First-principles data

Q: What does r2SCAN give for ordered Cs1.5Rb0.5TcO4 in C2/m?
A: The V/N is 22 A^3/atom.

Q: What does r2SCAN give for Rh2UGe2 in P4/nmm?
A: The V/N is 18 A^3/atom.

Task: estimate the r2SCAN result for RhVTa in P4mm.
Answer: V/N 15 A^3/atom

Q: What does r2SCAN+rVV10 give for C8H3ClN4S4 in P2_1/c?
A: The V/N is 14 A^3/atom.